Computed values

Cs4SnSiP4 [#23] was studied in r2SCAN, where its pressure coefficient of the mean refractive index equals 30.60 10⁻³ per GPa, its maximum M_2 (longitudinal acoustic mode) equals 44.94 10⁻¹⁵ s³/kg and its maximum n⁷p²/(ρv) for Brillouin scattering equals 803.6 10⁻⁹ m² s/kg.
Within r2SCAN+rVV10, without spin-orbit coupling, Mg2NiH4 [#121] is found to have an electron effective mass m* of 0.57 m_e.
Within r2SCAN, Ti2Ir2ZnSn2 [#115] is found to have a volume of 17.4 Å³/atom.
TaWAs4 [Cm] was studied in r2SCAN, where its planar-surface α_s equals 53 %, its −ε_1/ε_2 at 633 nm equals 0.00, its reflectivity at 633 nm equals 46 % and its visible light transmission (VLT) at 10 nm film thickness equals 22 %.
ordered K0.5Li0.5N3 [#23] was studied in r2SCAN, where its volume equals 14.8 Å³/atom.
Within Boltzmann equation in PET-OMat, on a structure that the potential relaxed and DFT didn't, LiCePO [#129] (temperature: 300) is found to have a coherence (tunnelling) conductivity normalised to total κ_L at 300 K (BTE, MLIP force constants) of 3 %, a Γ_4ph/Γ_total of heat-carrying modes (300 K, BTE, ML potential) of 5 % and a phonon mean-free-path at a normalised accumulated thermal conductivity of 0.5 at 300 K (Peierls–Boltzmann equation, ML interatomic potential) of 17.0 nm.
Within r2SCAN, LiHCl2 [#31] is found to have a formation enthalpy of -1.31 eV per atom.
beta-K2Te2 [P63/mmc] was studied in HSE06, where its computed E_g (direct) equals 1.45 eV.
Within r2SCAN+U, HgNiF6 [#148] is found to have a computed E_g (direct) of 1.94 eV.
Within r2SCAN, Na2CuSbS4 [#121] is found to have a net spin moment of 0.00 Bohr magnetons per atom.
Within r2SCAN, Fe2IrZn [P4/mmm] is found to have a volume of 13.0 Å³/atom.
Within r2SCAN, KLaZn2O4 [#164] is found to have a formation enthalpy of -2.11 eV per atom.